| formula | system | functional | remark | result |
|---|---|---|---|---|
| chlorinated rutile TiO2(110), with 2.6 terminal Cl and 2.6 bridging Cl per nm² | surface Ti atom (bonded to 5 O, and to F of the adsorbate; 2.2 Å below the adsorbate-free surface's top heavy atom) beside reacted F2 (split into 2 × F (on Ti)), adsorbate coverage of 0.87 per nm² | HSE06 ΔSCF on r2SCAN+rVV10 geometries | its lab check passed, but had no case like this; its calibration, in a metal, may not carry over; other products may be lower; less sure, as electrons probably drifted into a level that the hole pulls down; less sure for a transition metal in a compound | EB(Ti 2p3/2) (adsorbate-free surface E_vac = 0, calibrated to one experimental line) 465.17 eV |
| pristine TiN(100) | surface Ti atom (bonded to 5 N, and to Si of the adsorbate; level with the adsorbate-free surface's top heavy atom) beside the adsorbed product of the step SiH2I2 → SiH2I* + I*, adsorbate coverage of 0.86 per nm² | PBEsol ΔSCF on r2SCAN+rVV10 geometries | its lab check passed, but had no case like this; the program warned about the relaxation's electronic state; its calibration, in a metal, may not carry over; the product may have lower forms | Ti 2p3/2 BE (vs. EF, one-point calibration to experiment) 454.80 eV |